Task: estimate the DFT (r2SCAN) result for trigonal Zn2Au2Ba3P4 in P-3m1, No. 164 (ε_biax = -3% in the (0001) plane, all other strains zero).
Answer: electronic DOS in a window of about ±0.4 eV centered on the Fermi energy 0.179 states/eV per atom and half-trace of the in-plane stress tensor (compression negative) -5.501 GPa

Q: What does SevenNet-l3i5 (machine-learned potential) give for trigonal Sn2InAuNi8 in P3m1, No. 156 (under 16 GPa pressure)?
A: The atomic volume is 12.7 A^3/atom.